With RPBE on r2SCAN+rVV10 geometries, we obtain for one Sc adatom on defective free-standing monolayer 1T-PtSe2 (one Pt vacancy) (remark: the same calculation in r2SCAN+rVV10 missed its lab check; may not be converged; the atom pulls one of the sheet's from its place) a relative energy of the permeation transition state (reference: isolated atom) of -4.87 eV and an energy of the penetration transition state referenced to the adatom on the pristine sheet of -1.33 eV. Calculations on a single O atom on free-standing monolayer 1H-MoS2 with two S vacancies, one per face, as close together as possible with r2SCAN+rVV10 (remark: r2SCAN+rVV10 missed the one such barrier measured; bonds of the sheet break open) yield a transition-state energy ETS for penetration (isolated-atom reference) of -5.89 eV, an energy at the through-sheet transition state with respect to half an O2 molecule of -3.09 eV and a penetration TS energy referenced to an adatom on the defect-free sheet of -2.51 eV. With r2SCAN+rVV10, we obtain for one S atom on free-standing graphene with a trivacancy (remark: r2SCAN+rVV10 missed the one such barrier measured; bonds of the sheet break open; the top is a crossing of two spin states, not a saddle) a transition-state energy ETS for penetration (isolated-atom reference) of -5.61 eV and a penetration TS energy referenced to an adatom on the defect-free sheet of -5.04 eV. With RPBE on r2SCAN+rVV10 geometries, we obtain for one Mg adatom on defective free-standing monolayer 1T-PtSe2 (one Pt vacancy) (remark: the same calculation in r2SCAN+rVV10 missed its lab check; may not be converged) a relative energy of the permeation transition state (reference: isolated atom) of -0.65 eV and an energy of the penetration transition state referenced to the adatom on the pristine sheet of -0.32 eV.